Calculated properties

| compound | space group | system | functional | remark | result |
|---|---|---|---|---|---|
| Cu2ZnGeTe4 | #121 | under uniaxial strain of -1.5% in the [110] direction | HISS | - | computed smallest direct gap 0.893 eV; energy relative to the unstrained cell 1.419 meV/atom; uniaxial stress, positive in tension -1.143 GPa |
| AgZnSn | #216 | - | hybrid DFT (HSE06) | without LO-TO splitting | highest zone-center phonon 147 cm⁻¹ |